With PBEsol, we obtain for MgYPd2 [#225] (remark: without LO-TO splitting) a maximum zone-center phonon frequency (no LO-TO splitting) of 237 cm-1. With PBEsol, we obtain for In4PAsSb2 [#160] (at a pressure of 2 GPa) (remark: without LO-TO splitting) a maximum zone-center phonon frequency (no LO-TO splitting) of 303 cm-1. Calculations on CuAlBi [#186] with r2SCAN (remark: without LO-TO splitting) yield a maximum zone-center phonon frequency (no LO-TO splitting) of 250 cm-1. With HSE06, we obtain for Ir3Cu [#123] (remark: without LO-TO splitting) a maximum zone-center phonon frequency (no LO-TO splitting) of 239 cm-1. With rVV10, we obtain for MnSeF [#156] ([11-20]–[1-100] shear strain: +0.75%) (remark: without LO-TO splitting) a maximum zone-center phonon frequency (no LO-TO splitting) of 294 cm-1. Calculations on InAl2NAs2 [#44] (biaxially strained by -1.5% in the (100) plane) with HSE06 (remark: without LO-TO splitting) yield a maximum zone-center phonon frequency (no LO-TO splitting) of 749 cm-1. Calculations on Sr2AuO2Br [#166] with r2SCAN (remark: without LO-TO splitting) yield a maximum zone-center phonon frequency (no LO-TO splitting) of 595 cm-1. With HSE06, we obtain for La2RuGe [Amm2] (remark: without LO-TO splitting) a maximum zone-center phonon frequency (no LO-TO splitting) of 184 cm-1. With PBEsol, we obtain for Al3GaN2As2 [#38] (remark: without LO-TO splitting) a maximum zone-center phonon frequency (no LO-TO splitting) of 574 cm-1. With MACE-MPA-0 (machine-learned potential), we obtain for Ba2PdAuP2 [#187] (remark: without LO-TO splitting) a maximum zone-center phonon frequency (no LO-TO splitting) of 214 cm-1. With PBEsol, we obtain for Mg2STe [#156] (at a pressure of 1 GPa) (remark: without LO-TO splitting) a maximum zone-center phonon frequency (no LO-TO splitting) of 354 cm-1. With PBEsol, we obtain for MoFeCoPb [F-43m] (remark: without LO-TO splitting) a maximum zone-center phonon frequency (no LO-TO splitting) of 193 cm-1. With Stillinger-Weber (force field), we obtain for Cd3Zn3SeTe5 [#156] (at a pressure of 0.5 GPa) (remark: without LO-TO splitting) a maximum zone-center phonon frequency (no LO-TO splitting) of 291 cm-1. With r2SCAN, we obtain for BaAu2P4 [Fddd] (-1% biaxial strain in the (010) plane) (remark: without LO-TO splitting) a maximum zone-center phonon frequency (no LO-TO splitting) of 455 cm-1. Calculations on ZrRhPtAu [#47] with r2SCAN (remark: without LO-TO splitting) yield a maximum zone-center phonon frequency (no LO-TO splitting) of 189 cm-1. With PBEsol, we obtain for BeCd3O4 [#121] (remark: without LO-TO splitting) a maximum zone-center phonon frequency (no LO-TO splitting) of 643 cm-1. Calculations on Li2H4O2BrI [#25] with r2SCAN+D3(BJ) (remark: without LO-TO splitting) yield a maximum zone-center phonon frequency (no LO-TO splitting) of 3580 cm-1. Calculations on TaNbPt2 [#12] (biaxially strained by +2.4% in the (001) plane) with PBEsol (remark: without LO-TO splitting) yield a maximum zone-center phonon frequency (no LO-TO splitting) of 211 cm-1. With PBEsol, we obtain for AlBN2 [#31] (at a pressure of 8 GPa) (remark: without LO-TO splitting) a maximum zone-center phonon frequency (no LO-TO splitting) of 1023 cm-1. Calculations on HgSbP [P3m1] with PET-OMAD-S (machine-learned potential) (remark: without LO-TO splitting) yield a maximum zone-center phonon frequency (no LO-TO splitting) of 254 cm-1. Calculations on CsLaIn2Br6 [#146] with r2SCAN (remark: without LO-TO splitting) yield a maximum zone-center phonon frequency (no LO-TO splitting) of 149 cm-1. With SevenNet-l3i5 (machine-learned potential), we obtain for Cs2CuPbF6 [#225] (remark: without LO-TO splitting) a maximum zone-center phonon frequency (no LO-TO splitting) of 387 cm-1. Calculations on FeAl [Pm-3m] with HSE06 (remark: without LO-TO splitting) yield a maximum zone-center phonon frequency (no LO-TO splitting) of 336 cm-1. Calculations on Mg3Y6Cu2Ni [#65] (biaxially strained by +0.5% in the (010) plane) with PET-OMat-S (machine-learned potential) (remark: without LO-TO splitting) yield a maximum zone-center phonon frequency (no LO-TO splitting) of 228 cm-1.